Simulation summary

| Crystal | Space group | System | Theory | Heat of formation [eV per atom] | measured |
|---|---|---|---|---|---|
| WFeP2 | P63/mmc | no spin | r²SCAN | -0.35 | - |
| TaSi2 | I4/mmm | - | r2SCAN+rVV10 | -0.40 | TaSi2 (P6222): formation enthalpy = -28 kcal/mol, or -0.405 eV/atom (298 K) |
| KCuI2 | I4/mcm | - | r2SCAN+rVV10 | -0.89 | - |
| InTa2S4 | #156 | - | r2SCAN+rVV10 | -1.07 | - |
| CsY3Zn4Te2 | #164 | - | r²SCAN | -0.92 | - |
| RbMoO3F | #8 | - | r²SCAN | -2.43 | - |
| CuAlP4 | #78 | - | r²SCAN | -0.34 | - |
| Y4Sn3Si | #38 | - | r²SCAN | -0.83 | - |
| RbPd4Ge3 | P4/mmm | - | r²SCAN | -0.35 | - |
| Bi4Se3 | R-3m | - | PBEsol | -0.27 | - |
| BeP2O6 | #88 | - | r2SCAN+rVV10 | -2.50 | - |
| Ba2Mn2SbPF2 | #99 | - | r²SCAN | -2.15 | - |
| TlHf2Se6 | #71 | - | r2SCAN+rVV10 | -1.11 | - |
| Cs2InSbCl6 | #225 | - | HSE06 | -1.43 | - |
| KAg2As | #129 | - | r²SCAN | -0.32 | - |
| Mg3Pd2AuH3 | P4/mmm | - | r²SCAN | -0.38 | - |